First-principles data

According to r2SCAN, the Σ7 (111) twist grain boundary in fcc Rh has a d<sub>min</sub>(Rh-Rh) of 2.44 Å.